DFT results

DFT (r2SCAN) run on As1 Ga3 N2 (#156) finished: minimum optical phonon frequency ω_min at the Γ point (imaginary modes negative) = 47.14 cm^-1
DFT (PBEsol) run on Ge1 S2 (#122), uniaxially strained by +2.4% along [110] finished: strain-induced change in total energy = 0.703 meV per atom, σ (uniaxial, tension positive) = 0.410 GPa
hybrid DFT (HSE06) run on Hf1 Zn1 Zr1 (#107) finished: enthalpy of formation = -0.2 eV per atom
hybrid DFT (HSE06) run on Ni1 Si1 Zr1 (#129) finished: density of states N(E) averaged over approximately EF ± 0.2 eV = 0.383 states/eV per atom
DFT (PBEsol) run on Ag4 Pd1 Sr1 (#187), -1% (101̄0) biaxial strain finished: density of states N(E) averaged over approximately EF ± 0.2 eV = 0.285 states/eV per atom, strain-induced change in total energy = 2.078 meV per atom, average in-plane normal stress (+ tensile, − compressive) = -1.646 GPa
DFT (PBEsol) run on Ba1 Ca2 O8 Sr1 (#12) finished: mean clamped-ion dielectric constant = 3.610, orientationally averaged refractive index in the long-wavelength limit = 1.900
DFT (r2SCAN) run on Li1 S1 Sb1 Se1 (#6) (remark: without LO-TO splitting) finished: highest Γ-point phonon frequency = 354 cm^-1
DD-RSH-CAM run on ScZn2SbO6 (R3), +2.4% uniaxial strain along [0001] finished: calculated band gap = 5.8 eV